{"formula": "Ag2LiAsSe4", "sg": "I-4", "xc": "PBEsol", "volume per atom [A^3/atom]": 24}
{"formula": "ZrV4W", "sg": "F-43m, no. 216", "xc": "HSE06", "volume per atom [A^3/atom]": 15}
{"formula": "Rh2AuZn3", "sg": "Cmmm, no. 65", "xc": "PBEsol", "remark": "without LO-TO splitting", "ω_max(Γ) [cm⁻¹]": 228}
{"formula": "Sc2CAs", "sg": "P63/mmc", "xc": "HSE06", "formation energy per atom [eV per atom]": -1.0}